Formula, Space group, Theory, ρ_calc [g cm⁻³], Energy above the convex hull of competing phases [meV/atom], Atomisation energy per atom [eV atom⁻¹], Total DOS at the Fermi energy [per eV per atom]
LaTh₄N₅, I4/m, DFT-r2SCAN, 10.80, 11, 6.87, 0.41